* transition state for the protolysis reaction PtF6 + HN(CH3)2 → Pt(N(CH3)2)F5 + HF in the gas phase, on the singlet potential energy surface: ωB97X-D3(BJ) (remark: spin-contaminated) d(Pt–F) of the breaking bond 2.64 Å, Pt-F Mayer bond order (breaking bond) 0.17, d(H–N) of the breaking bond 1.57 Å, H-N Mayer bond order (breaking bond) 0.13, forming Pt–N bond length 2.71 Å, Mayer bond index for the forming Pt-N bond 0.18